| formula | space group | system | theory | remark | result |
|---|---|---|---|---|---|
| HfPdCu intermetallic | I4mm, No. 107 | - | OFR2 | - | D(E) averaged from about 0.2 eV below to about 0.2 eV above E_F 0.384 states/eV per atom; average electron speed at the Fermi level 5.052 10⁵ m/s |
| RbScTe2 (rubidium scandium telluride) | P63/mmc, No. 194 | neutral rubidium self-interstitial (Rb_i), supercell of 32 atoms | DFT-LDA | doubtful | net spin magnetization integrated over the cell 0.001 μ_B; largest on-site spin moment 0.000 μ_B |
| Al2NP | Pmc21, No. 26 | carbon on the phosphorus site (CP), with 6.25% carbon | r2SCAN meta-GGA | - | lattice parameter a 3.421 angstrom; unit-cell edge length b 6.046 angstrom; lattice parameter c 5.606 angstrom; average distance from the dopant site to its 4 nearest neighbors 1.992 angstrom; per-atom volume change ΔV/V_0 -1.718 % |
| beta-strontium carbodiimide | - | (10-10)-oriented surface, 3.4 Å slab | HSE06 hybrid DFT | - | mean nearest-neighbour distance 1.504 angstrom; separation of the film's two opposite outermost atomic planes 3.109 angstrom; minimum nearest-neighbour distance 1.217 angstrom |
| SbSeCl | P21/m | - | rVV10 | - | V/N 28.9 Å3/atom |
| Cs3Rb2AuBi2 intermetallic | R-3m, No. 166 | - | DFT (PBEsol) | without LO-TO splitting | highest Γ-point phonon frequency 140 cm-1 |
| Sc4AsSb3 | Cmmm, No. 65 | - | OFR2 | - | D(E) averaged from about 0.4 eV below to about 0.4 eV above E_F 0.180 states/eV per atom |
| IrCu intermetallic | - | (110)-cut slab, ~8 Å thick ({110} of the parent tetragonal lattice), outermost Cu replaced by Ru | HSE06 hybrid DFT | - | D(E) averaged from about 0.2 eV below to about 0.2 eV above E_F 0.781 states/eV per atom |
| In2MnZr2S6 (indium manganese zirconium sulfide) | C2/m, No. 12 | neutral zirconium-site vacancy (VZr), supercell of 33 atoms | r2SCAN meta-GGA | not the ground state; doubtful: the moment doesn't fit the electron count, so bands are partly filled on this k-mesh | net spin magnetization integrated over the cell 11.22 μ_B; largest on-site spin moment 4.084 μ_B |
| MgCdZn2O4 (magnesium cadmium zinc oxide) | I-4, No. 82 | arsenic on the oxygen site (AsO), substitution level 1/16 | SOGGA | doubtful | net spin magnetization integrated over the cell 0.316 μ_B; largest on-site spin moment 0.093 μ_B |
| ZrTi3PdAu intermetallic | I4/mmm, No. 139 | - | r2SCAN meta-GGA | - | K_0 137 GPa |
| β-YPS | - | lead on the silicon site (PbSi), substitution level 1/6 | DFT-LDA | doubtful: it includes the strain energy of another functional's geometry | substitution energy 8.13 eV |